Computed values

The recoil ejection of O from the surface of (001) surface of aminated monoclinic HfO$_{2}$ with bridge-bonded NH$_{2}$ (3.8 nm⁻²) and bridge-bonded OH (3.8 nm⁻²) (kick along the outward normal to the O atom, which has 2 O-Hf bonds to the surface and lies 1.25 Å below the highest atom, 1.06 nm² cell at 0 K, one trajectory after a recoil of 11.03 eV) was studied in r²SCAN molecular dynamics, where its force pulling the O back (at 4.78 fs) equals 5.06 eV/Å, its force pulling the O back (at 10.22 fs) equals 5.37 eV/Å, its force pulling the O back (at 15.69 fs) equals 4.22 eV/Å, its force pulling the O back (at 23.75 fs) equals 1.96 eV/Å, its force pulling the O back (at 32.74 fs) equals 1.26 eV/Å and its force pulling the O back (at 43.24 fs) equals 0.79 eV/Å.